First-principles data

With r2SCAN meta-GGA, we obtain for SnMgDy (space group I4/mmm, #139) an EFG Vzz (Mg) of 0.47 ×10²¹ V/m², a magnesium electric field gradient (EFG) asymmetry parameter of 0.30, a magnitude of CQ(Mg) of 2.25 MHz, a Mg NQR frequency ν_NQR (highest line) of 0.664 MHz, an EFG Vzz (Sn) of 6.57 ×10²¹ V/m² and a tin electric field gradient (EFG) asymmetry parameter of 0.00.